{"compound": "amorphous In-Zn oxide (In:Zn = 1:5)", "system": "Zn atom (bonded to 4 O; 3.73 Å from the defect) at an O vacancy (charge 0; the missing O was bonded to 1 In and 3 Zn; nearest metals In at 2.1 Å, Zn at 2.2 Å, Zn at 2.5 Å, Zn at 2.7 Å and Zn at 3.1 Å)", "method": "HSE06 on r2SCAN geometries", "remark": "such values missed their lab check; a learned potential made the glass; it may ionize in a larger cell", "⁶⁷Zn quadrupolar coupling constant C_Q [MHz]": 26.9}
{"compound": "amorphous gallium-zinc oxide (1:2 Ga:Zn)", "system": "Zn atom (bonded to 4 O; 3.05 Å from the defect) at an O vacancy (charge 0; the missing O was bonded to 4 Zn; nearest metals Zn at 1.7 Å, Zn at 1.8 Å, Zn at 2.0 Å, Zn at 3.1 Å and Zn at 3.3 Å)", "method": "HSE06 on r2SCAN geometries", "remark": "such values missed their lab check; a learned potential made the glass", "⁶⁷Zn quadrupolar coupling constant C_Q [MHz]": 19.1}
{"compound": "amorphous In-Ga-Zn-O (In:Ga:Zn = 2:1:3)", "system": "Zn atom (bonded to 4 O at 1.90 to 2.06 Å), defect-free, melt-quenched sample 3", "method": "r2SCAN with semicore states", "remark": "such values missed their lab check; a learned potential made the glass", "⁶⁷Zn quadrupolar coupling constant C_Q [MHz]": 39.4}
{"compound": "amorphous gallium-zinc oxide (1:1 Ga:Zn)", "system": "Zn atom (bonded to 4 O at 1.92 to 2.05 Å), defect-free, melt-quenched sample 6", "method": "LAK on r2SCAN geometries", "remark": "such values missed their lab check; a learned potential made the glass", "⁶⁷Zn quadrupolar coupling constant C_Q [MHz]": 13.9}